Calculated properties

With r2SCAN+rVV10, we obtain for HF/SnO2(110) (rutile, 4.7 molecules nm⁻² adsorbed on the clean surface) (periodic surface cell, 1.29 nm² in area) (remark: from a provisional projection; sensitive to the slab's thickness) an arithmetic mean of the F-Sn ICOHP over added F atoms bonded to 1 Sn of -5.19 eV and a mean fluorine–tin bond order (ICOBI) for added fluorine bound to 1 Sn of 0.49.

Calculations on an unsupported 1.49-nm-thick nanosheet with (11-20) faces, made of IrAl3 (P63/mmc) (number of atomic layers N = 7) with RPBE on rescaled r2SCAN geometries (remark: this method missed its lab check on elements' work functions) yield a work function Φ of 4.41 eV.

Calculations on O_{N}–V_{Ga} in GaN (total spin moment of 1 μB in the +1 charge state and 2 μB in the 0 charge state) with HSE06 (remark: the spin is unsure; may be a broken-symmetry spin state) yield a (+/0) CTL above the VBM of 0.85 eV and a (+/0) CTL below the CBM of 2.36 eV.

With harmonic transition-state theory on r2SCAN+rVV10//rev-vdW-DF2, we obtain for the elementary step *SiH2Cl → *SiH2 + *Cl over Sc/Si-terminated ScSi(010) (lattice parameters ordered c < a < b) (remark: the same calculation in rev-vdW-DF2 missed its lab check on barriers) a lg(k_fwd/s⁻¹) at 200 °C of 12.3, a lg(k_fwd/s⁻¹) at 300 °C of 12.4, a lg(k_fwd/s⁻¹) at 400 °C of 12.4 and a log₁₀(k_−1/s⁻¹), reverse step, per site with θ = 1 for each reacting adsorbate, T = 300 °C of 1.2.

Calculations on interstitial Al in hexagonal La2O3 (P-3m1) with r2SCAN with HSE06 band edges (remark: r2SCAN misplaces the host's 4f levels; a lower state may be missing; a charge may not be stable; the host's gap may be too narrow; the carriers probably lie mostly on the host's atoms) yield a (+/0) CTL above the VBM of 4.69 eV, a (+/0) CTL below the CBM of 0.59 eV, a (0/-) CTL above the VBM of 4.82 eV and a (0/-) CTL below the CBM of 0.47 eV.

Calculations on H2O(ads) on Mo(321) with an initial acetylacetonate coverage of 1.8 per nm² (1.67 nm² cell, acac: acetylacetonate) with optB88-vdW//rev-vdW-DF2 (remark: the same calculation in rev-vdW-DF2 missed its lab check on clean surfaces; the layer has a lower arrangement that the search missed) yield a ΔE_ads (negative for stable adsorption) of -0.74 eV.

With r2SCAN+rVV10, we obtain for a single Mn adatom on monolayer MoSe2 a d_min(adatom–Se) at the lowest-energy adsorption site of 2.62 Å, an adatom z coordinate at its ground-state site, with the clean surface's topmost atom at z = 0 of 1.76 Å, an atoms-in-molecules (AIM) charge at the lowest-energy site of 0.67 e and a magnitude of the adatom's Hirshfeld magnetic moment (spin only) at the lowest-energy site of 5.25 μB.

Calculations on He interstitial migration in Al3Ni2 (P-3m1) with r2SCAN+rVV10 on rescaled r2SCAN geometries (remark: not checked against measurements) yield a migration energy for three-dimensional diffusion excluding zero-point energy of 3.99 eV and a ZPE-corrected 3D migration barrier (ZPE from r2SCAN) of 3.96 eV.